tetragonal Cs4FrHBr4 [I4/m]
functional: r²SCAN
enthalpy of formation: -1.72 eV atom⁻¹